Computed values

rhombohedral FrCmPo2 (space group #166) by HSE → computed band gap E_g 1.72 eV
Fe2P-type CoNiP by r²SCAN → volume-normalized absorption cross section of a small nanosphere in water (400–700 nm) 13 μm²/μm³, volume-normalized absorption cross section of a small nanosphere in water (700–1350 nm) 4.2 μm²/μm³
monoclinic tantalum palladium telluride (Ta3Pd3Te14) (space group #11) by r2SCAN+rVV10 → Pd 4d PDOS at E_F (states/eV/Pd atom) 0.28, Ta 5d PDOS at E_F (states/eV/Ta atom) 0.38, Te 5s PDOS at E_F (states/eV/Te atom) 0.015, Te 5p PDOS at E_F (states/eV/Te atom) 0.31
orthorhombic Cu2Au5Al intermetallic (space group #55) by r²SCAN → Drude plasma frequency 6.84 eV, Fermi velocity v_F (rms) 10.1 ×10⁵ m/s, product of electrical resistivity ρ and carrier mean free path λ 11.1 ×10⁻¹⁶ Ω m², smallest intraband plasma frequency 6.70 eV, max. plasma freq. 7.12 eV, figure of merit ρλ along the optimal transport axis 10.5 ×10⁻¹⁶ Ω m²
orthorhombic Zr6FeZn5 intermetallic (space group #71) by r²SCAN → ΔH_f -0.26 eV/atom
tetragonal palladium tin telluride (Pd6SnTe) (space group #123) by r²SCAN → mean Bader charge on palladium atoms -0.19 e, mean Bader charge on tin atoms 0.89 e, mean Bader charge on tellurium atoms 0.26 e
Hf6NbAl5 (space group Cmmm) by r²SCAN → shortest Hf–Al bond length 2.91 Å, shortest Hf–Nb bond length 2.92 Å
orthorhombic Ag4Zn2Ga intermetallic (space group #65) by r²SCAN → Bader volume averaged over Ag sites 19.2 Å3, Bader volume averaged over Zn sites 13.5 Å3, Bader volume averaged over Ga sites 15.2 Å3
tetragonal LaMg8Ag4 intermetallic (space group #139) by r²SCAN → volume-normalized absorption cross section of a small nanosphere in water (400–700 nm) 21 μm²/μm³, volume-normalized absorption cross section of a small nanosphere in water (700–1350 nm) 3.9 μm²/μm³
monoclinic lead tin bromide (PbSnBr4) (space group #12) by r2SCAN+rVV10 → density of states effective mass of holes 2.0 m₀, effective DOS N_v (T = 300 K) 7.3e+19 cm⁻³, energy spacing of the two uppermost valence bands 0.53 eV
trigonal LaGdPI2 (space group #156) by r2SCAN+rVV10 → ΔH_f -1.77 eV/atom
La2Ag3AuAl4 (space group P-4m2) by r²SCAN → lanthanum electric field gradient (V_zz) 4.63 ×10²¹ V/m², asymmetry parameter of the electric field gradient at La 0.00, abs(C_Q) for La 23.1 MHz, highest nuclear quadrupole resonance frequency of lanthanum 4.94 MHz